First-principles data

compound  case  functional  remark  result
gas-phase reaction Mg(OtBu)2 + NH3 → Mg(NH2)(OtBu) + tBuOH  -  r2SCAN-D4//PBE0-D3(BJ)  not checked against measurements; the saddle lies below the separated products; the reactants first form a complex; the barrier from the reactants' complex may be much higher  activation enthalpy at 298 K (one step, from separated reactants) -47.4 kJ/mol
gas-phase reaction Fe(acac)3 + HF → FeF(acac)2 + Hacac  acac: acetylacetonato  transition-state theory on r2SCAN-D4//ωB97M-V  not checked against measurements; a ground state's spin is unsure; the barrier from the reactants' complex may be much higher  log10 of the rate per molecule in s⁻¹ under 100 Pa of the co-reactant (200 °C) -1.0; log10 of the rate per molecule in s⁻¹ under 100 Pa of the co-reactant (300 °C) -0.6; log10 of the rate per molecule in s⁻¹ under 100 Pa of the co-reactant (400 °C) -0.3